Formula; Space group; Theory; Remark; Energy of mixing ΔE_mix (reference states: KNaTe and KAgTe, both in space group P-62m) [meV/atom]
Ag2NaK3Te3; Amm2, No. 38; HSE06; doubtful: the cell and its end members may not have kept one structure; -0.168